DFT results

Task: estimate the vdW-DF-C09 result for V2Sn in I4/mmm.
Answer: volume 16 Å³ per atom

Q: What does MACE-MPA-0 (machine-learned potential) give for K2Ag2TiS4 in P1?
A: The volume is 27 Å³ per atom.

Q: What does r2SCAN give for ordered SnS₀.₂₅Se₀.₇₅ in #12?
A: The volume is 27 Å³ per atom.

Task: estimate the HSE06 result for Al₄GeSb₂Se in #121.
Answer: volume 27 Å³ per atom